Calculated properties

At the r²SCAN level, the (10-10) surface of trigonal BaCu2GeS4 [P3_121, trigonal] (half a layer of S termination above S and Cu, from the bulk band edges) shows an electron affinity (EA) of 3.40 eV.